Ba2Sr2MnFeTaWO12 in R3 by a test of r2SCAN's magnetic order (no splitting calculated) (remark: not an altermagnet) → mean AM spin splitting at the HSE06 level 0.000 eV
vanadium triiodide in P63/mcm by a test of r2SCAN+U+rVV10's magnetic order (no splitting calculated) (remark: not an altermagnet) → mean AM spin splitting at the HSE06 level 0.000 eV
NiCoFeO2(BO3) in Pbam by a test of r2SCAN+U's magnetic order (no splitting calculated) → mean AM spin splitting at the HSE06 level 0.000 eV
Cu3InO6 in Cmmm by a test of r2SCAN+U's magnetic order (no splitting calculated) (remark: not an altermagnet, but too close in energy to one to be ranked) → mean AM spin splitting at the HSE06 level 0.000 eV
Cr4Ti5Si3O20 in C2 by HSE06 → mean AM spin splitting at the HSE06 level 0.177 eV
MnMoO(PO4) in C2/c by a test of r2SCAN's magnetic order (no splitting calculated) (remark: not an altermagnet) → mean AM spin splitting at the HSE06 level 0.000 eV
Fe2GeO5 in I41/amd by a study of an altermagnet's splitting in HSE06 (with r2SCAN+U's k-mesh correction) (remark: from a coarse k-mesh) → mean AM spin splitting at the HSE06 level 0.094 eV
orthorhombic lanthanum titanium trioxide by HSE06 → mean AM spin splitting at the HSE06 level 0.009 eV
dimanganese trioxide in C2/c by a test of r2SCAN+U's magnetic order (no splitting calculated) → mean AM spin splitting at the HSE06 level 0.000 eV
NiTaO4 in I41md by a test of r2SCAN+U's magnetic order (no splitting calculated) (remark: not an altermagnet) → mean AM spin splitting at the HSE06 level 0.000 eV
NaMn3CrTe5 in Ama2 by a study of an altermagnet's splitting in HSE06 (with r2SCAN's k-mesh correction) (remark: from a coarse k-mesh) → mean AM spin splitting at the HSE06 level 0.108 eV
Cs2MnInF6 in P42/mmc by HSE06 → mean AM spin splitting at the HSE06 level 0.067 eV